DFT results

trigonal KNiIrBr6 (space group P312, #149), 193Ir Mössbauer spectroscopy by r2SCAN+rVV10 → iridium quadrupole splitting Δ 0.34 mm/s, principal EFG component Vzz at the Ir site 2.22 ×10²¹ V/m², EFG asymmetry parameter η at the Ir site 0.00